crystal & space group & theory & remark & bulk modulus [GPa] \\
\hline
Sc$_{2}$C & Fd$\bar{3}$m, cubic & PET-OMAD-S (machine-learned potential) & - & 75 \\
Hf$_{3}$Se$_{5}$Te & R3, rhombohedral & PET-OMat-S+D3(BJ) (machine-learned potential) & - & 33 \\
TiGa$_{2}$Al$_{3}$ & P$\bar{4}$m2, tetragonal & SevenNet-0 (machine-learned potential) & doubtful: the cell is unstable against strain in DFT & 79 \\
RbLiMoO4 & I-4 & PET-OMat-S+D3(BJ) (machine-learned potential) & - & 23 \\
LiBa$_{2}$TiO$_{6}$ & Fm$\bar{3}$m, cubic & DFT (PBEsol) & - & 88 \\
CaS$_{2}$ & Immm, orthorhombic & DFT (PBEsol) & - & 50 \\
Ta$_{4}$Nb & R$\bar{3}$m, rhombohedral & MACE-MPA-0 (machine-learned potential) & - & 191 \\
Cs2ZnCl5 & P4/mmm & SevenNet-l3i5 (machine-learned potential) & - & 10 \\
Cu$_{2}$InAlO$_{4}$ & P2/m, monoclinic & DFT (PBEsol) & - & 155 \\
Sr$_{2}$Ge$_{4}$Sb$_{3}$As & Cm, monoclinic & DFT (PBEsol) & - & 48 \\
InFeBr6 & P-1 & DFT (PBEsol) & - & 27 \\
BaFe$_{2}$Si$_{2}$N & I4/mmm, tetragonal & DFT (PBEsol) & - & 126 \\
Nb$_{2}$Zn & P4/nmm, tetragonal & HSE06 hybrid DFT & - & 140 \\
LaCuPdIn & R3m & DFT (PBEsol) & - & 73 \\
Sr$_{3}$FeCu$_{2}$O$_{6}$ & C2/m, monoclinic & DFT (PBEsol) & - & 119 \\
Rb2NaInI2Cl2 & P2/m & HSEsol & - & 15 \\
ScCuHfS$_{4}$ & Imma, orthorhombic & DFT (PBEsol) & - & 91 \\
AlInO$_{2}$Cl$_{2}$ & Pmm2, orthorhombic & DFT-LDA & - & 50 \\
ZrTa$_{2}$Mo & P4/mmm, tetragonal & EAM (force field) & doubtful: it relaxed to a cell whose proportions differ from the given one's by over 8% & 177 \\
Ca$_{2}$Mn$_{2}$Rh$_{2}$As$_{3}$P & C2, monoclinic & DFT (PBEsol) & doubtful: it relaxed to a cell whose proportions differ from the given one's by over 8% & 103 \\
ScPdCoGa & F$\bar{4}$3m, cubic & HSE06 hybrid DFT & not the ground state & 120 \\
YIrH6 & R-3m & rVV10 & - & 82 \\
SrPd$_{7}$ & Fm$\bar{3}$m, cubic & DFT (PBEsol) & - & 149 \\
W$_{3}$MoC$_{4}$ & Pmm2, orthorhombic & DFT (PBEsol) & - & 400 \\
Al$_{5}$As$_{3}$Sb$_{2}$ & I$\bar{4}$m2, tetragonal & DFT (PBEsol) & - & 64 \\
Sc2SeO & R-3m & MACE-MPA-0 (machine-learned potential) & - & 91 \\
SrScSn & P4/nmm, tetragonal & PET-OMAD-S (machine-learned potential) & - & 41 \\
Ta$_{2}$CrMn$_{2}$Fe & C2/m, monoclinic & MACE-MPA-0 (machine-learned potential) & - & 224 \\
In$_{2}$GaBSb$_{2}$As$_{2}$ & Pmm2, orthorhombic & PET-OMAD-S (machine-learned potential) & - & 57 \\
CdZn$_{4}$S$_{4}$Se & Imm2, orthorhombic & PET-OMat-S (machine-learned potential) & - & 62 \\
La$_{4}$SiGeS$_{2}$ & I$\bar{4}$m2, tetragonal & PET-OMat-S (machine-learned potential) & - & 64 \\
RbPtO$_{6}$I & P312, trigonal & DFT (PBEsol) & - & 56 \\